Ti-site Cr (Cr$_\text{Ti}$) in tetragonal SrTiO$_3$ (net spin moment: 0 μB for charge +2, 1 μB for charge +1) was studied in hybrid DFT (HSE06) (remark: the same atoms are lower as another defect; depends on the cell's size; may include a distortion of the host itself), where its ΔQ (+2/+1) equals 2.19 amu^½ Å and its maximum atomic displacement between charge states +2 and +1 equals 0.09 Å.

Within HISS, the P-B pair (P$_\text{Si}$–B$_\text{Si}$) in alpha-quartz SiO$_2$ (net magnetization 1 μB (q = +1), 0 μB (q = 0), metastable geometry for q = 0) is found to have a ΔQ (+1/0) of 2.19 amu^½ Å and a maximum atomic displacement between charge states +1 and 0 of 0.24 Å.

The vacancy-N pair (V$_\text{Si}$–N$_\text{C}$) in 4H-SiC (space group P6$_3$mc) (at the h site of C and the k site of Si, spin moment 1 μB in charge state -2 and 0 μB in charge state -3) was studied in DFT (r2SCAN), where its ΔQ (-2/-3) equals 0.69 amu^½ Å and its maximum atomic displacement between charge states -2 and -3 equals 0.06 Å.

interstitial O near the interface of amorphous HfO2 on amorphous InGa3Zn2O8 (0.2 Å into the amorphous InGa3Zn2O8 from interface 1, bonded to 1 Hf + 1 O + 1 Zn at charge 0, bonded to 1 Hf + 1 In + 1 Zn at charge -2) was studied in hybrid DFT (HSE06) (remark: one site in one model; the glass itself may hold the carrier; includes a wider rearrangement of the stack; the defect moves or rebonds away from this site; not converged with the cell's size; its depth differs with its charge; this method missed its lab check; includes rebonding), where its ΔQ (0/-2) equals 22.7 amu^½ Å.

The Ta-Sn pair (Ta$_\text{Hf}$–Sn$_\text{Hf}$) in m-HfO$_2$ (net magnetization 0 μB (q = -1), 1 μB (q = -2), metastable geometry for q = -1) was studied in DFT (r2SCAN), where its ΔQ (-1/-2) equals 1.67 amu^½ Å and its maximum atomic displacement between charge states -1 and -2 equals 0.11 Å.

Al-site Hg (Hg$_\text{Al}$) in alpha-Al$_2$O$_3$ (net spin moment: 0 μB for charge -1, 1 μB for charge -2) was studied in hybrid DFT (HSE06), where its ΔQ (-1/-2) equals 2.22 amu^½ Å and its maximum atomic displacement between charge states -1 and -2 equals 0.13 Å.

Within DD-r2SCAN, the vacancy-Be pair (V$_\text{As}$–Be$_\text{Ga}$) in zinc blende GaAs (space group F$\bar{4}$3m) (net spin moment: 0 μB for charge +2, 1 μB for charge +1) (remark: one charge is never the lowest (negative U)) is found to have a ΔQ (+2/+1) of 5.00 amu^½ Å and a maximum atomic displacement between charge states +2 and +1 of 0.33 Å.

Within HISS, the vacancy-Ga pair (V$_\text{Ge}$–Ga$_\text{Si}$) in zinc blende SiGe (ordered compound, not a random alloy, M$_{tot}$(q = 0) = 1 μB, M$_{tot}$(q = -1) = 2 μB) (remark: the same atoms are lower as another defect; the spin is unsure) is found to have a ΔQ (0/-1) of 4.03 amu^½ Å and a maximum atomic displacement between charge states 0 and -1 of 0.24 Å.

Within hybrid DFT (HSE06), the P self-interstitial (P$_\text{i}$) in zinc blende InP (net spin moment: 0 μB for charge +3, 1 μB for charge +2) (remark: one charge is never the lowest (negative U)) is found to have a ΔQ (+3/+2) of 5.31 amu^½ Å and a maximum atomic displacement between charge states +3 and +2 of 0.60 Å.

Within hybrid DFT (HSE06), interstitial O near the interface of SiO$_2$ on the polar faces of Al$_{0.25}$Ga$_{0.75}$N (0.3 Å into the amorphous SiO2 from interface 2, the N face, (000-1), of Al0.25Ga0.75N against SiO2, bonded to 1 Ga + 1 O + 1 Si at charge +2, bonded to 1 Ga + 1 Si at charge -2) (remark: one site in one model; the defect moves or rebonds away from this site; not converged with the cell's size; an unsure charge correction; its depth differs with its charge; this method missed its lab check; includes rebonding) is found to have a ΔQ (0/-2) of 23.2 amu^½ Å.

interstitial-type O defect near the boundary of non-crystalline Al$_2$O$_3$ on non-crystalline SiO$_2$ (0.9 Å deep in the amorphous Al$_2$O$_3$ measured from interface #2, number of Al bonds 4 for charge +2 e and 4 for charge -2 e) was studied in hybrid DFT (HSE06) (remark: one site in one model; the glass itself may hold the carrier; the defect moves or rebonds away from this site; an unsure charge correction; this method missed its lab check; includes rebonding), where its ΔQ (+2/0) equals 14.1 amu^½ Å.

Within hybrid DFT (HSE06), a vacant oxygen site near the boundary between the Al$_2$O$_3$ overlayer and indium-terminated InP(001) (4.6 Å into the amorphous Al2O3 from interface 1, the upper cation-terminated (001) face of InP against Al2O3, at a site bonded to 3 Al) (remark: one site in one model; one charge is only metastable; a charge may be bound only by the small cell; a lower structure may be missing; this method missed its lab check; includes rebonding) is found to have a ΔQ (+2/0) of 15.2 amu^½ Å.

Within hybrid DFT (HSE06), Rh on Ga's site in zinc-blende GaP (space group F-43m) (net spin 3 μB at charge -1 and 2 μB at charge -2) is found to have a ΔQ (-1/-2) of 2.39 amu^½ Å and a maximum atomic displacement between charge states -1 and -2 of 0.14 Å.

The B–vacancy pair (V$_\text{C}$–B$_\text{C}$) in diamond (C) (net spin moment: 1 μB for charge -2, 0 μB for charge -3) was studied in HISS (remark: the pair isn't bound at some charges; an unsure charge correction), where its ΔQ (-2/-3) equals 0.63 amu^½ Å and its maximum atomic displacement between charge states -2 and -3 equals 0.13 Å.

Within HISS, Al-site Ir (Ir$_\text{Al}$) in wurtzite AlN (net spin moment: 2 μB for charge 0, 3 μB for charge -1) is found to have a ΔQ (0/-1) of 4.34 amu^½ Å and a maximum atomic displacement between charge states 0 and -1 of 0.33 Å.

Interstitial O in hexagonal La2O3 (space group P-3m1) (net spin 1 μB at charge -1 and 0 μB at charge -2) was studied in hybrid DFT (HSE06) (remark: one charge is never the lowest (negative U)), where its ΔQ (-1/-2) equals 4.12 amu^½ Å and its maximum atomic displacement between charge states -1 and -2 equals 0.20 Å.

Within HISS, Ag on Zn's site next to a vacancy of O in wurtzite ZnO (space group P63mc) (net spin 0 μB at charge +1 and 1 μB at charge 0) (remark: one charge is never the lowest (negative U)) is found to have a ΔQ (+1/0) of 7.22 amu^½ Å and a maximum atomic displacement between charge states +1 and 0 of 0.45 Å.

Zr-site Zn (Zn$_\text{Zr}$) in m-ZrO$_2$ (net spin moment: 0 μB for charge 0, 1 μB for charge -1) was studied in DFT (r2SCAN) (remark: one charge is never the lowest (negative U)), where its ΔQ (0/-1) equals 4.47 amu^½ Å and its maximum atomic displacement between charge states 0 and -1 equals 0.85 Å.

The Ga-Ga pair (Ga$_\text{Si}$–Ga$_\text{Si}$) in diamond cubic Si (space group Fd$\bar{3}$m) (net spin moment: 1 μB for charge -1, 0 μB for charge -2) was studied in hybrid DFT (HSE06) (remark: the pair isn't bound at some charges), where its ΔQ (-1/-2) equals 1.69 amu^½ Å and its maximum atomic displacement between charge states -1 and -2 equals 0.11 Å.

Within hybrid DFT (HSE06), C interstitial (C_i) near the interface, nitrided SiO$_2$ on 4H-SiC polar faces (1.8 Å into the amorphous SiO2 from interface 1, the Si face, (0001), of 4H-SiC against nitrided SiO2, bonded to 1 C + 1 H at charge +2, bonded to 1 C + 2 Si at charge -2) (remark: one site in one model; its rebonding leaves an atom further out short of a bond; the defect moves or rebonds away from this site; not converged with the cell's size; this method missed its lab check; includes rebonding) is found to have a ΔQ (+2/0) of 16.1 amu^½ Å.

Si-site vanadium in sinoite (Si$_2$N$_2$O) (net spin moment: 2 μB for charge -1, 3 μB for charge -2) was studied in HISS, where its ΔQ (-1/-2) equals 2.20 amu^½ Å and its maximum atomic displacement between charge states -1 and -2 equals 0.35 Å.

Within HISS, the vacancy-Ti pair (V$_\text{O}$–Ti$_\text{Ga}$) in beta-Ga$_2$O$_3$ (6 O around the Ga site (mean 2.00 Å) and 4 Ga around the O site (mean 2.01 Å), M = 0 μ_B for charge +3, 1 μ_B for charge +2) (remark: one charge is never the lowest (negative U); the pair isn't bound at some charges) is found to have a ΔQ (+3/+2) of 1.72 amu^½ Å and a maximum atomic displacement between charge states +3 and +2 of 0.13 Å.

Within hybrid DFT (HSE06), the S-Al pair (S$_\text{Ge}$–Al$_\text{Ge}$) in diamond-cubic Ge (space group Fd$\bar{3}$m) (net spin moment: 0 μB for charge +1, 1 μB for charge 0) (remark: depends on the cell's size) is found to have a ΔQ (+1/0) of 1.33 amu^½ Å and a maximum atomic displacement between charge states +1 and 0 of 0.06 Å.

Within hybrid DFT (HSE06), B-site Ge (Ge$_\text{B}$) in cubic BAs (space group F$\bar{4}$3m) (net spin moment: 0 μB for charge +1, 1 μB for charge 0) is found to have a ΔQ (+1/0) of 0.37 amu^½ Å and a maximum atomic displacement between charge states +1 and 0 of 0.02 Å.

The H-W pair (H$_\text{i}$–W$_\text{Hf}$) in HfZrO$_4$ (space group Pc) (net magnetization 2 μB (q = -1), 1 μB (q = -2), metastable geometry for q = -2) was studied in hybrid DFT (HSE06), where its ΔQ (-1/-2) equals 5.09 amu^½ Å and its maximum atomic displacement between charge states -1 and -2 equals 0.26 Å.

A vacancy on the S sublattice (V$_\text{S}$) in zinc blende ZnS (net spin moment: 1 μB for charge -1, 0 μB for charge -2) was studied in DFT (r2SCAN), where its ΔQ (-1/-2) equals 3.52 amu^½ Å and its maximum atomic displacement between charge states -1 and -2 equals 0.21 Å.

Within DD-r2SCAN, Si-site C (C$_\text{Si}$) in β-Si$_3$N$_4$ (net spin moment: 0 μB for charge 0, 1 μB for charge -1) (remark: one charge is never the lowest (negative U)) is found to have a ΔQ (0/-1) of 3.29 amu^½ Å and a maximum atomic displacement between charge states 0 and -1 of 0.48 Å.

an O vacancy near an interface of the Al$_2$O$_3$/SiO$_2$/Si(001) stack (1.4 Å deep in a-SiO$_2$ on the lower Si(001) face, interface 4, 2 Si neighbours) was studied in hybrid DFT (HSE06) (remark: one site in one model; one charge is only metastable; includes a wider rearrangement of the stack; this method missed its lab check; includes rebonding), where its ΔQ (+2/0) equals 25.4 amu^½ Å.

O-site N (N$_\text{O}$) in rutile GeO$_2$ (space group P4$_2$/mnm) (net magnetization 0 μB (q = +5), 1 μB (q = +4), metastable geometry for q = +5) was studied in hybrid DFT (HSE06) (remark: it has rearranged away from the named sites; the same atoms are lower as another defect; an unsure charge correction), where its ΔQ (+5/+4) equals 2.73 amu^½ Å and its maximum atomic displacement between charge states +5 and +4 equals 0.29 Å.

substitutional silicon (Si_Hf) near the interface in an amorphous HfO$_2$-on-In$_3$GaZn$_2$O$_8$ stack, both layers amorphous (site in the amorphous In$_3$GaZn$_2$O$_8$ film, 0.2 Å off interface 1, CN = 6 (O)) was studied in hybrid DFT (HSE06) (remark: one site in one model; a metastable level; the glass itself may hold the carrier; includes a wider rearrangement of the stack; this method missed its lab check; includes rebonding), where its ΔQ (+1/0) equals 22.8 amu^½ Å.

an O vacancy near the interface of amorphous ZrO2 on amorphous SiO2 (5.6 Å into the amorphous SiO2 from interface 2, at a site bonded to 2 Si) was studied in hybrid DFT (HSE06) (remark: one site in one model; includes a wider rearrangement of the stack; not converged with the cell's size; this method missed its lab check; includes rebonding), where its ΔQ (+2/0) equals 17.9 amu^½ Å.

a near-interface hydrogen interstitial in a-Al$_2$O$_3$/ML-MoS$_2$ (5.7 Å deep in the amorphous Al$_2$O$_3$ measured from interface #2, number of bonds: 1 to O for charge +1 e, 2 to Al for charge -1 e) was studied in HSE06+D3(BJ) (remark: one site in one model; one charge is only metastable; its depth differs with its charge; this method missed its lab check; includes rebonding), where its ΔQ (+1/-1) equals 7.8 amu^½ Å.